HSE06 predicts that a vacancy of Ga next to a vacancy of O in beta-Ga2O3 (space group C2/m) (charge 0, spin 1/2, on the Ga site with 4 O at a mean 1.84 Å and the O site with 3 Ga at a mean 1.91 Å, about Cs symmetry, nucleus: Ga with 4 O at 1.82 to 1.87 Å, 4.29 Å from the atom with the most spin) has a CQ(⁶⁹Ga) of 16.1 MHz, an electric field gradient asymmetry parameter of 0.63 and a local spin population from Voronoi analysis of 0.000 electrons.

DD-PBE0 on HSE06 geometries gives a Cu atom occupying a Ga lattice site in wurtzite GaN (charge +1, spin 3/2, about C3v symmetry, nucleus: Ga with 4 N at 1.94 to 1.95 Å, 5.51 Å from the atom with the most spin, mean of 3 alike) a CQ(⁶⁹Ga) of -1.53 MHz and a local spin population from Voronoi analysis of -0.001 electrons.

r²SCAN on HSE06 geometries predicts that a Mn atom occupying a Ga lattice site in ZnGaInO4 (space group P2/m) (Ga and Zn ordered in rows, charge +1, spin 3/2, about Cs symmetry, nucleus: Ga with 5 O at 1.86 to 2.17 Å, 3.36 Å from the atom with the most spin, mean of 2 alike) has a CQ(⁶⁹Ga) of 10.1 MHz and a local spin population from Voronoi analysis of 0.009 electrons.

r²SCAN on HSE06 geometries gives a Ga atom occupying a Ti lattice site in rutile TiO2 (space group P42/mnm) (charge +1, spin 1, about Cs symmetry, nucleus: Ga with 6 O at 1.93 to 2.02 Å, part of the defect, 2.02 Å from the atom with the most spin) a CQ(⁶⁹Ga) of 5.23 MHz and a local spin population from Voronoi analysis of -0.013 electrons.